Crystal	Space group	Case	Theory	Remark	Result
MgCd2CuO4	R3m	-	LDA+U	-	density of states within about 0.2 eV of the Fermi level 0.100 states/eV per atom; spin polarisation near the Fermi level -93.34 %; largest spin moment on one atom 0.657 μB
LaZn2Ge2	P-3m1, no. 164	-	BEEF-vdW	-	density of states within about 0.2 eV of the Fermi level 0.522 states/eV per atom
Hf3Se4Te2	P-3m1	-	r2SCAN+rVV10	-	density of states within about 0.2 eV of the Fermi level 0.123 states/eV per atom
Mg4IrRhGe2	P-6m2, no. 187	-	HISS	-	density of states within about 0.2 eV of the Fermi level 0.226 states/eV per atom
SrMgCo2Si2	P-3m1	-	HSEsol	-	density of states within about 0.2 eV of the Fermi level 0.422 states/eV per atom; spin polarisation near the Fermi level -17.84 %; largest spin moment on one atom 1.709 μB
ordered Hf1.5Ti0.5Sn	Fmm2, no. 42	at the lattice parameters of Hf3TiGe2	rev-vdW-DF2	doubtful	density of states within about 0.2 eV of the Fermi level 0.313 states/eV per atom
Zn2Ni3As	R-3m	-	HSE06	doubtful: the average over energy may be far from the value at the Fermi level itself, and can even change the other way	density of states within about 0.2 eV of the Fermi level 0.398 states/eV per atom
AgCu	Amm2, no. 38	-	MS-PBEl	-	density of states within about 0.2 eV of the Fermi level 0.325 states/eV per atom
SrPdPt2O6	Cmmm, no. 65	ε_biax = +4.5% in the (100) plane	SCAN	-	density of states within about 0.2 eV of the Fermi level 0.215 states/eV per atom
MoPt2	Immm, no. 71	ε_biax = +1.6% in the (100) plane	r2SCAN	-	density of states within about 0.2 eV of the Fermi level 0.617 states/eV per atom; mean Fermi velocity 5.254 10⁵ m/s; energy relative to the unstrained cell 13.20 meV/atom; mean in-plane stress, positive in tension 8.594 GPa
HfTiSe2Te2	P2/m	-2% uniaxial strain along [010]	rVV10	-	density of states within about 0.2 eV of the Fermi level 0.307 states/eV per atom; energy relative to the unstrained cell 2.248 meV/atom; uniaxial stress, positive in tension -1.383 GPa
Fe2Pd4CuPt	Cmmm, no. 65	-	HSE06	-	density of states within about 0.2 eV of the Fermi level 0.309 states/eV per atom; spin polarisation near the Fermi level -17.67 %; largest spin moment on one atom 3.811 μB
CaAuAg	Imm2	-	r2SCAN	-	density of states within about 0.2 eV of the Fermi level 0.327 states/eV per atom
ZnY3N	Pmmm	-	PBEsol	-	density of states within about 0.2 eV of the Fermi level 0.709 states/eV per atom; shear modulus (Hill average) 22.37 GPa; Young's modulus (Hill average) 60.67 GPa; Drude plasma energy (mean over directions) 3.261 eV; resistivity times mean free path, ρλ (mean over directions) 18.16 10⁻¹⁶ Ω m²; Poisson's ratio (Hill average) 0.356
B2 NiMn	-	-	LAK	-	density of states within about 0.2 eV of the Fermi level 0.417 states/eV per atom; mean Fermi velocity 4.689 10⁵ m/s; spin polarisation near the Fermi level -25.44 %; largest spin moment on one atom 3.929 μB
PtPd6Cu	Fm-3m, no. 225	-	r2SCAN	-	density of states within about 0.2 eV of the Fermi level 1.419 states/eV per atom